crystal  space group  system  theory  remark  result  expt.
SiC  P3m1  -  HSE06  -  cell length a 3.073 Å; length of lattice vector c 12.57 Å; ρ 3.238 g/cc; average nearest-neighbor distance ⟨d_NN⟩ 1.882 Å  SiC (6H, P63mc): density = 3.21 g/cm³
WS2  P-6m2  -  HSE06+D3  -  cell length a 3.143 Å; length of lattice vector c 19.40 Å; ρ 7.443 g/cc; average nearest-neighbor distance ⟨d_NN⟩ 2.391 Å; distance from tungsten to the closest atom in its first coordination shell 2.391 Å; longest W–neighbour distance in the first coordination sphere 2.391 Å  WS2 (hexagonal, P63/mmc): density = 7.5 g/cm³ (298 K)
In7GaSe4S4  P3m1  -1.5% uniaxial strain along [0001]  HSE06+D3  -  cell length a 3.915 Å; length of lattice vector c 33.23 Å; ρ 4.959 g/cc; average nearest-neighbor distance ⟨d_NN⟩ 2.557 Å; distance from indium to the closest atom in its first coordination shell 2.523 Å; longest In–neighbour distance in the first coordination sphere 2.790 Å  -
Ba2FeTaO6  P4/mmm  -  r2SCAN  not the ground state  cell length a 4.025 Å; length of lattice vector c 8.322 Å; ρ 7.484 g/cc; average nearest-neighbor distance ⟨d_NN⟩ 2.148 Å; distance from iron to the closest atom in its first coordination shell 2.012 Å; longest Fe–neighbour distance in the first coordination sphere 2.196 Å  -
Co3Pd4Ni  Pmm2  +1% uniaxial strain along [010]  PBEsol  -  cell length a 2.645 Å; unit-cell edge length b 4.273 Å; length of lattice vector c 9.029 Å; ρ 10.76 g/cc; average nearest-neighbor distance ⟨d_NN⟩ 2.560 Å; distance from palladium to the closest atom in its first coordination shell 2.552 Å  -
Ti8Ge  I4/mmm  -  r2SCAN  -  cell length a 8.747 Å; length of lattice vector c 3.943 Å; ρ 5.015 g/cc; average nearest-neighbor distance ⟨d_NN⟩ 2.836 Å; distance from germanium to the closest atom in its first coordination shell 2.828 Å; longest Ge–neighbour distance in the first coordination sphere 2.902 Å  -
RbRuSe2  C2/c  under an applied pressure of 1.5 GPa  r2SCAN  -  cell length a 7.188 Å; unit-cell edge length b 11.64 Å; length of lattice vector c 5.651 Å; ρ 5.279 g/cc; average nearest-neighbor distance ⟨d_NN⟩ 2.634 Å; ⟨d_NN⟩ (Se site, 2-fold coordination) 2.368 Å  -
TaSn2PtSe8  P3m1  -  r²SCAN+rVV10  -  cell length a 3.721 Å; length of lattice vector c 24.27 Å; ρ 7.106 g/cc; average nearest-neighbor distance ⟨d_NN⟩ 2.632 Å  -